DFT results

Compound & Case & Method & Remark & Energy relative to 0.5 anatase TiO2 + 0.5 rutile GeO2 [meV per formula unit] \\
\hline
a (100) superlattice of anatase TiO2 and GeO2 & 1 and 1 cation planes in turn, stress-free & DFT (LDA) & not checked against measurements & 161.6 \\